{"compound": "vacant O site near the interface of SiO2 on the (001) surface of Si0.75Ge0.25 strained to Si", "system": "5.7 Å into the amorphous SiO2 from interface 1, total charge 0, reaction: Si-Si + NH3 → Si-NH2 + H-Si", "method": "DFT-r2SCAN", "remark": "one path at one site in one model; an end point may not be fully relaxed; may include a change elsewhere in the stack; not checked against measurements", "initial-state energy relative to the isolated neutral site and gas-phase NH3 [eV]": -0.38, "transition-state energy relative to the isolated neutral site and gas-phase NH3 [eV]": 0.81, "EFS relative to neutral site + NH3(g) [eV]": -1.45}